DFT results

At the PET-MAD (a learned potential) level, a Σ9(114) grain boundary in Cu with S for its roomy atom and its tight atom taken out, in a 2-fold cell shows a grain boundary segregation energy per defect of -0.108 eV and a grain boundary expansion of 0.570 Å.